Computed values

Q: What does RPBE give for H transport along the Σ5 (001) twist grain boundary in fcc Ir (remark: the same calculation in r2SCAN missed its lab check)?
A: The H interstitial migration barrier along [310] is 0.40 eV and the H interstitial migration barrier along [-130] is 0.40 eV.

Task: estimate the r2SCAN meta-GGA result for diffusion of H along a Σ9 (221)[1-10] symmetrical tilt grain boundary in body-centred cubic Mo (remark: this method missed its lab check).
Answer: H interstitial migration barrier along [1-10] 0.51 eV and H interstitial migration barrier along [11-4] 0.72 eV